First-principles data

We ran r2SCAN on HSE06 geometries on interstitial Ag in monoclinic HfO2 (charge 0, spin 1/2, about C1 symmetry, nucleus: O with 3 Hf at 2.15 to 2.16 Å and 1 Ag at 2.18 Å, 2.18 Å from the atom with the most spin) (remark: this charge is never the stable one; the sign means little, as η is near 1) and found that its ¹⁷O C_Q is 1.55 MHz.